First-principles data

| formula | symmetry | case | theory | remark | result |
|---|---|---|---|---|---|
| tin silicide (Sn3Si2) | Cm, No. 8 | - | DFT (r2SCAN) | - | shortest distance from Sn to its first shell of neighbours 2.573 Å; longest distance from Sn to its first shell of neighbours 2.839 Å |
| Ga3PAs2 | Imm2 | - | DFT-PBEsol | - | longitudinal speed of sound in a polycrystal 5.243 km/s; transverse speed of sound in a polycrystal 3.062 km/s; elastic Debye temperature 362.1 K |
| wurtzite AlSb | P63mc, No. 186 | -1.5% isotropic strain within the (0001) plane | DFT-PBEsol | - | lowest optical phonon at the zone centre (negative if imaginary) 42.89 cm⁻¹ |
| Fe | Fm-3m, No. 225 | - | DFT (r2SCAN) | doubtful | density of states within about 0.2 eV of the Fermi level 1.543 states/eV per atom; mean Fermi velocity 3.891 10⁵ m/s |
| BiSbSeTe2 | P21/m, No. 11 | - | MACE-MPA-0+D3(BJ) (machine-learned potential) | - | formation energy -0.27 eV per atom |
| Ba3SrNb2O9 | P63/mmc | - | WC | - | computed smallest direct gap 3.271 eV |
| B20 CoSi | P213 | -3% biaxial strain in the (001) plane, other dimensions held | DFT-PBEsol | - | mean distance to the nearest neighbour 2.253 Å; shortest distance from Co to its first shell of neighbours 2.253 Å; longest distance from Co to its first shell of neighbours 2.675 Å |
| sodium lithium lutetium oxide (NaLiLu2O4) | I-4m2, No. 119 | - | DFT-PBEsol | - | static dielectric constant 22.4 |